| crystal | space group | theory | remark | result |
|---|---|---|---|---|
| ZrBr | R-3m, no. 166 | r²SCAN with spin–orbit coupling | The undoped crystal's own electrons and holes change the coefficient by 10 μV/K or more up to 10²⁰ per cm³ at 300 K, up to 10²⁰ at 600 K and up to 10²⁰ at 900 K, and the second set's often at heavier doping and lower temperature too. Those values, of which some even have their sign reversed, hang on the gap, and on giving electrons and holes the same relaxation time. r2SCAN usually makes a gap too narrow. HSE06 gives these bands a gap of 0.13 eV | Seebeck coefficient α at 300 K without doping 10 μV/K |
| KTlFeBr₅ | C2/c, no. 15 | r²SCAN with spin–orbit coupling | - | Fe orbital magnetic moment (spin quantization axis along [0.29 0 1]) 0.072 Bohr magnetons; m_orb(Fe) for M ∥ b 0.060 Bohr magnetons |